DFT results

## GaN (space group P63mc), Ti on Ga's site at the threading edge (a-type) dislocation, Burgers vector 1/3⟨11-20⟩, line along [0001], glide plane (1-100), core structure: 5/7 ring, one defect per 10.4 Å of line
HSE06 on r2SCAN geometries results
remark: not checked against measurements
ground-state charge of the core-segregated defect, Fermi level 51% of the gap above the valence band edge: 1 e
most stable charge state in the bulk with the Fermi level 51% of the way up the gap: 1 e
Fermi level above the bulk VBM at which the defect at the core changes between charge states +1 and 0: 1.70 eV
Fermi level above the bulk VBM at which the defect at the core changes between charge states 0 and -1: 2.26 eV
Fermi level above the bulk VBM at which the defect in the bulk changes between charge states +1 and 0: 2.94 eV